First-principles data

## Fd-3m ZnAl2O4(100) on I4/mmm Ba2SnO4(001)
r²SCAN+rVV10 results
work of separation (WoS): 1.71 J m⁻²
shortest interatomic distance across the interface: 1.76 Å
interface dipole Δ: 2.99 eV